a free-standing (111) film of 5 cation layers cut from polar orthorhombic (Pca21) HfO2, polar axis c, with 4 × (O replaced by NH) on each face per 45 Å² cell by one-shot HSE06 on r2SCAN+rVV10 orbitals and geometries (remark: not checked against measurements) → bulk energy difference ΔE, parent phase minus monoclinic (P21/c) phase 71.9 meV per cation